Compound & Symmetry & System & Theory & Remark & E_f [eV] \\
\hline
monoclinic Zn₅Au₆Mg & C2/m & neutral interstitial N atom, 24-atom cell, chemical potentials of the pure elements & vdW-DF-cx & doubtful: it includes the strain energy of another functional's geometry & 1.9 \\
tetragonal Ga₃As₂Sb & P4̄m2 & neutral As vacancy (site 3 of 3), 24-atom cell, chemical potentials of the pure elements & DFT-LDA & doubtful: it includes the strain energy of another functional's geometry & 3.0 \\
rhombohedral Al₃Ga₂PAs₄ & R3m & neutral As-on-P antisite, 70-atom cell, chemical potentials of the pure elements & PET-OMat-S (machine-learned potential) & - & 0.1 \\
MgZn2SSe2 & I-4m2 & neutral Se vacancy, 54-atom cell, from the pure elements & r2SCAN+D3(BJ)-ATM+SOC & doubtful: it includes the strain energy of another functional's geometry & 4.4 \\
orthorhombic LiCs₂PO₄ & Cmc2₁ & neutral interstitial H atom, 32-atom cell, chemical potentials of the pure elements & r²SCAN & doubtful: the cell's symmetry or starting geometry may have kept it from a lower structure & 3.5 \\
monoclinic Sn₂SSeTe₂ & C2/m & neutral S-on-Sn antisite (next to 2 Se and 4 Te), 36-atom cell, chemical potentials of the pure elements & r²SCAN & - & 1.8 \\
rhombohedral Cd₅MgTe₆ & R3 & neutral Te vacancy (site 1 of 4), 24-atom cell, chemical potentials of the pure elements & r²SCAN & - & 3.0 \\
rhombohedral La₈P₃NTe₄ & R3̄m & neutral interstitial La, 32-atom cell, chemical potentials of the pure elements & HSE & doubtful: it includes the strain energy of another functional's geometry & 3.1 \\
6H hexagonal perovskite Ta₂SrBa₃O₉ & - & neutral Ta vacancy, 30-atom cell, chemical potentials of the pure elements & SevenNet-0 (machine-learned potential) & doubtful: the cell, or its vacuum, may be too small for this result & 15.6 \\
triclinic Cd₃Mg₃S₂Te₄ & P1 & neutral Mg vacancy (site 3 of 3), 36-atom cell, chemical potentials of the pure elements & HSE & doubtful: it includes the strain energy of another functional's geometry & 4.9 \\
monoclinic Al₃Ga₅As₆Sb₂ & Pm & neutral Ga-on-Sb antisite (next to 1 Al and 3 Ga), 32-atom cell, chemical potentials of the pure elements & r²SCAN & doubtful & 1.5 \\
tetragonal Sn₈CoCa₂ & P4/mmm & neutral Sn vacancy (site 2 of 3), 33-atom cell, chemical potentials of the pure elements & HSE & doubtful: it includes the strain energy of another functional's geometry & 0.4 \\
Cd5Zn2S6Se & R3m & neutral Cd-on-Zn antisite (next to 4 S), 42-atom cell, from the pure elements & GGA-PBEsol & - & 0.1 \\
trigonal Al₈Mg₃Ca & P3m1 & neutral Al vacancy (site 4 of 4), 36-atom cell, chemical potentials of the pure elements & PBEsol+D3(BJ) & doubtful: it includes the strain energy of another functional's geometry & 0.9 \\
orthorhombic MoWSeTe₃ & Pmm2 & neutral Te vacancy (site 3 of 3), 24-atom cell, chemical potentials of the pure elements & HSE & doubtful: it includes the strain energy of another functional's geometry & 2.8 \\
trigonal Pt₃CaB & P3̄1m & neutral interstitial B, 30-atom cell, chemical potentials of the pure elements & mBEEF & doubtful: it includes the strain energy of another functional's geometry & 0.0 \\